Calculated properties

* Mn2Ni3Cu in P4/mmm, on the lattice of Mn2Pd3Cu: r2SCAN (remark: doubtful: it relaxed to a cell whose proportions differ from the given one's by over 8%) density of states within about 0.4 eV of the Fermi level 0.740 states/eV per atom, highest zone-centre vibration of the computed cell 175.1 cm⁻¹, largest spin moment on one atom 4.222 μB
* BaGd$_2$O$_3$ in C2/m: r2SCAN density of states within about 0.4 eV of the Fermi level 0.403 states/eV per atom, shear modulus (Hill average) 69.37 GPa, Young's modulus (Hill average) 170.9 GPa, largest spin moment on one atom 6.967 μB, Poisson's ratio (Hill average) 0.232, longitudinal speed of sound in a polycrystal 4.851 km/s
* lead monotelluride in Pnma, at the lattice parameters of TiTe: PBEsol density of states within about 0.4 eV of the Fermi level 0.394 states/eV per atom, highest zone-centre vibration of the computed cell 233.7 cm⁻¹
* Ba$_2$In$_2$AgAuSe$_2$Te$_4$ in Amm2: PBEsol density of states within about 0.4 eV of the Fermi level 0.228 states/eV per atom
* Co$_4$Ni$_2$Al$_5$In in I4/mmm: BEEF-vdW density of states within about 0.4 eV of the Fermi level 0.591 states/eV per atom, energy of mixing from Co2NiAl3 and Co2NiIn3 in the P4/mmm structure 49.87 meV/atom
* CrAu5 in Pmmm: PBEsol (remark: doubtful: it relaxed to a cell whose proportions differ from the given one's by over 8%) density of states within about 0.4 eV of the Fermi level 0.415 states/eV per atom, largest spin moment on one atom 3.662 μB
* ZnHg$_5$Te$_6$ in I222: PBEsol+D3(BJ) density of states within about 0.4 eV of the Fermi level 0.091 states/eV per atom
* ZrFePt2 in C2/m: LDA density of states within about 0.4 eV of the Fermi level 0.707 states/eV per atom, spin polarisation near the Fermi level -80.80 %, largest spin moment on one atom 2.018 μB
* Zr2Ti3VO2 in Imm2: HSE06 density of states within about 0.4 eV of the Fermi level 0.441 states/eV per atom, highest zone-centre vibration of the computed cell 538.8 cm⁻¹, energy of mixing from ZrTi2O and ZrV2O in the Cmmm structure 17.78 meV/atom
* In2PSb in C2/m: r2SCAN density of states within about 0.4 eV of the Fermi level 0.425 states/eV per atom, highest zone-centre vibration of the computed cell 230.9 cm⁻¹
* ordered Zr$_{0.5}$Ti$_{0.5}$ in P$\bar{6}$m2, superlattice, 3/3 stacking: rev-vdW-DF2 density of states within about 0.4 eV of the Fermi level 1.309 states/eV per atom
* Hf$_3$MoSe$_5$Te$_3$ in P3m1: MN15-L density of states within about 0.4 eV of the Fermi level 0.374 states/eV per atom